| formula | symmetry | theory | computed band gap [eV] |
|---|---|---|---|
| Sc2Rh4ZnCd | P4/mmm | BEEF-vdW | 0.00 |